Calculated properties

At the r²SCAN level, NpGdO$_5$ (C2/c) shows an energy separation to the next conduction band of the same spin of 0.00 eV, a hole mass of 1.6 m₀, a DOS effective mass m*$_{DOS}$ (holes) of 3.4 m₀, a N$_V$ (300 K) of 1.6e+20 cm⁻³ and an energy separation to the next valence band of the same spin of 0.08 eV.
According to r2SCAN+rVV10, ZrInAgTe$_3$ (P2$_1$/m) has an elastic stiffness constant C$_{46}$ of 0.3 GPa.